Simulation summary

Task: estimate the DFT (PBEsol) result for 3C-SiC.
Answer: formation energy -0.27 eV/atom
Measurements on it find a formation enthalpy of -65.3 kJ/mol (β, cubic, 298 K).

Task: estimate the DFT (PBEsol) result for Cu3Au-type Cu$_3$Pd.
Answer: density of states within about 0.2 eV of the Fermi level 0.398 states/eV per atom and mean Fermi velocity 6.746 10⁵ m/s

Task: estimate the vdW-DF result for VHfS$_4$ (P$\bar{4}$m2, no. 115).
Answer: net magnetic moment 0.18 μB/atom

Task: estimate the DFT (PBE) result for hcp Cu (P6$_3$/mmc, no. 194) (-0.8% equibiaxial strain in (0001)).
Answer: density of states within about 0.2 eV of the Fermi level 0.336 states/eV per atom, mean Fermi velocity 9.865 10⁵ m/s, energy relative to the unstrained cell 1.477 meV/atom and mean in-plane stress, positive in tension -2.286 GPa